First-principles data

Crystal  Case  Functional  Remark  Relative change in ideal tensile strength, (σ_max − σ_max(clean GB))/σ_max(clean GB) [%]
Re substituting for Mo at the Σ3 (111)[1-10] symmetric tilt grain boundary in bcc Mo  1 Re per 0.17 nm² of GB, tension ⊥ GB, 0 K, fixed lateral cell, 30-site bicrystal, min. lateral size 4.5 Å, GB–GB distance 14 Å  RPBE  not checked against measurements; too small to tell from the scatter between runs  -2.0